DFT results

CdTeSe2 (P21), no spin by HSE06+D3 => energy of formation -0.21 eV per atom
tetragonal Y2BC2 (110) surface (#139) by DFT-PBEsol => work function 2.76 eV
hexagonal CoGa2Al6 (#189) by DFT-r2SCAN => density 4.25 g/cm³, energy above competing phases 54 meV/atom, cohesive energy 3.67 eV/atom, states at Fermi level 0.26 per eV per atom
Fe7Co2 (P-3m1), (10-10) surface by DFT-r2SCAN => surface energy 2.77 J/m²
orthorhombic Li3SbS4 (#31) by HSE06, on the structure from r2SCAN, of the electrons alone, at long wavelengths => birefringence in HSE06 0.037, refractive index in HSE06 1.999
cubic Zr3InC4 (#221) by linear response in r2SCAN => electron-phonon coupling λ 0.26
trigonal Lu2UO6 (#150), temperature: 900, bands: hse06, carriers: electrons, doping: 19 by derived from AMSET without the carriers' screening of phonons (r2SCAN's bands fitted to HSE06's, with spin-orbit coupling), and from the phonons' Boltzmann equation (r2SCAN) => peak figure of merit with electrons at 900 K for the lattice scaled from 300 K 0.013
rhombohedral ordered Cd0.5Zn0.5Te0.5S0.5 (#160), temperature: 300, mass of: S, mass: 79.0 by Boltzmann equation in r2SCAN+rVV10, with S's mass set to 79 => share of the lattice thermal conductivity that is tunnelling between modes at 300 K by the Boltzmann equation in r2SCAN, with one element's mass changed 1.02 %, share of the heat-carrying phonons' scattering that is by four-phonon collisions at 300 K by the Boltzmann equation in r2SCAN, with one element's mass changed 16.8 %, free path beyond which half of the heat is carried at 300 K by the Boltzmann equation in r2SCAN, with one element's mass changed 107.8 nm, lattice thermal conductivity along a at 300 K by the Boltzmann equation in r2SCAN, with one element's mass changed 8.42 W/(m K), lattice thermal conductivity along b at 300 K by the Boltzmann equation in r2SCAN, with one element's mass changed 8.42 W/(m K), lattice thermal conductivity along c at 300 K by the Boltzmann equation in r2SCAN, with one element's mass changed 6.64 W/(m K)
orthorhombic Ba2Au3 (#63) by DFT-r2SCAN => volume 30.9 Å³ per atom
TiP-type ZrAs by DFT-r2SCAN => resistivity at 300 K of a square wire 8 nm wide in r2SCAN, with any correction for spin-orbit coupling 54.5 μΩ cm, Drude lifetime of the electrons at 300 K in r2SCAN, with any correction for spin-orbit coupling 15.3 fs, phonon-limited resistivity at 77 K by Ziman's formula 5.24 μΩ cm, plasma energy in r2SCAN, with any correction for spin-orbit coupling 2.95 eV, rise of the phonon-limited resistivity with temperature at 300 K in r2SCAN, with any correction for spin-orbit coupling 0.367 % per K, ratio of the highest to the lowest resistivity by direction in r2SCAN, with any correction for spin-orbit coupling 1.67
orthorhombic TaRhSi (#62) by DFT-r2SCAN => density 11.92 g/cm³, energy above competing phases -150 meV/atom, cohesive energy 6.91 eV/atom, states at Fermi level 0.17 per eV per atom
orthorhombic ordered Ga0.5Al0.5I2 (#52) by G₀W₀@r2SCAN (with r2SCAN's spin-orbit coupling added) => theoretical least direct gap by G0W0 with spin-orbit coupling 5.25 eV, theoretical excess of the least direct gap over the band gap by G0W0 with spin-orbit coupling 0.00 eV
triclinic TlTeI3 (#1) by DFT-HSE06 => volume 46.1 Å³ per atom
tetragonal CuCdAuSiTe4 (#82) by r2SCAN+rVV10 => bulk modulus 56 GPa
CaCu5-type YCu5 by DFT-r2SCAN => resistivity at 300 K of a square wire 8 nm wide in r2SCAN, with any correction for spin-orbit coupling 10.6 μΩ cm, Drude lifetime of the electrons at 300 K 15.4 fs, phonon-limited resistivity at 77 K by Ziman's formula in r2SCAN, with any correction for spin-orbit coupling 1.50 μΩ cm, plasma energy in r2SCAN 6.08 eV, rise of the phonon-limited resistivity with temperature at 300 K in r2SCAN, with any correction for spin-orbit coupling 0.355 % per K, ratio of the highest to the lowest resistivity by direction in r2SCAN, with any correction for spin-orbit coupling 2.19
orthorhombic YZr2N2 (#71) by DFT-r2SCAN => net moment 0.00 μB per atom
orthorhombic Nb5InC2 (001) surface (#71) by DFT-r2SCAN => work function 4.18 eV
orthorhombic PbYCuS3 (#62) by r2SCAN+rVV10 => bulk modulus 64 GPa
ZrPd2 (I4/mmm) by r2SCAN+rVV10 => ratio of the second-greatest to the greatest of the three principal plasma energies 1, share of sunlight that a flat surface absorbs 51 %, transmittance of daylight through a film 10 nm thick 36 %, plasmonic quality −ε1/ε2 at 633 nm 0.00, reflectance at 633 nm 38 %, contrast of the reflectance between polarisations at 633 nm 2 points
Ba2NiWO6 (Fm-3m) by r2SCAN+U => net moment 0.00 μB per atom
orthorhombic BaAg4Te3 (#63), element: Te by a learned potential, harmonic, on a structure that the potential relaxed and DFT didn't => lowest optical phonon at Γ (negative if imaginary) by a learned potential 9 cm⁻¹, highest phonon at Γ without the LO shift by a learned potential 148 cm⁻¹, lowest phonon among the waves that double the cell (negative if imaginary) by a learned potential -9 cm⁻¹, most imaginary phonon (negative, or 0 if there is none) by a learned potential -9 cm⁻¹, top of the phonon spectrum by a learned potential 148 cm⁻¹
orthorhombic Sc2TeSe2 (#71) by Boltzmann equation in r2SCAN => share of the lattice thermal conductivity that is tunnelling between modes at 300 K by the Boltzmann equation in r2SCAN 2.06 %, ratio of the best direction's lattice thermal conductivity to the worst's at 300 K by the Boltzmann equation in r2SCAN 1.57, lattice thermal conductivity in its worst direction at 300 K by the Boltzmann equation in r2SCAN 4.73 W/(m K), mean width of the phonons, as a share of their frequency, in r2SCAN at 300 K 2.0 %, mean lattice thermal conductivity at 300 K by the Boltzmann equation in r2SCAN 6.31 W/(m K)
tetragonal ordered Mg0.5Hg0.5Sn0.5Si0.5P2 (#82) by r2SCANh => theoretical band gap 2.06 eV
Fe3Si (Fm-3m) by DFT-r2SCAN => width of the hyperbolic range of photon energy 0.00 eV, chroma C* 8, lightness L* 83.8, redness a* -3, yellowness b* 7, least plasma energy over polarisations 6.29 eV
willemite-type Zn2GeO4, gap: own, wavelength: 589, thickness: 500 by r2SCAN with independent particles and HSE06's gap => spread of the onset of absorption between polarisations 0.02 eV, absorption coefficient at 589 nm 0.00 per μm, limiting solar efficiency of a film 500 nm thick 0.0 %, electronic permittivity by independent particles 3.03, Abbe number 33.3
rhombohedral ScTiNi2Sn2 (0001) surface (#160), NSP calculation by DFT-r2SCAN => surface energy 1.47 J/m²
monoclinic SrMnGe2O6 (#15), temperature: 300 by Boltzmann equation in PET-OMat, on a structure that the potential relaxed and DFT didn't => mean width of the phonons, as a share of their frequency, at 300 K by the Boltzmann equation in a learned potential 2.37 %, share of the lattice thermal conductivity that is tunnelling between modes at 300 K by the Boltzmann equation in a learned potential 12.09 %, share of the heat-carrying phonons' scattering that is by four-phonon collisions at 300 K by the Boltzmann equation in a learned potential 4.7 %, free path beyond which half of the heat is carried at 300 K by the Boltzmann equation in a learned potential 24.1 nm
hexagonal Ni2Ga (10-13) surface (#194), NSP calculation by DFT-r2SCAN => work function 4.67 eV
rhombohedral CsPb12 (#148) by DFT-r2SCAN => density 10.01 g/cm³, energy above competing phases 69 meV/atom, cohesive energy 2.66 eV/atom, states at Fermi level 0.50 per eV per atom
hexagonal ScGaO3 (#185) by an optimally tuned hybrid with spin-orbit coupling => theoretical band gap 5.76 eV
tetragonal Ni7GaAs2 (118) surface (#139) by PET-MAD, on structures that it relaxed and DFT didn't (remark: on (118), nearest to Ni) => barrier to splitting adsorbed H2 by a learned potential, which relaxed the structures 0.20 eV, transition-state energy for splitting H2 by a learned potential, which relaxed the structures -0.37 eV, energy of H2's fragments side by side by a learned potential, which relaxed the structures -0.53 eV
orthorhombic Nb6Si5 (010) surface (#72) by DFT-r2SCAN => work function 4.39 eV